Calculated properties

* Zr2TiSe6, nanosheet: RPBE (remark: doubtful: the cell and its end members may not have kept one structure) mixing enthalpy ΔH_mix with respect to TiSe2 and ZrSe2 in the same 2D structure 14.63 meV/atom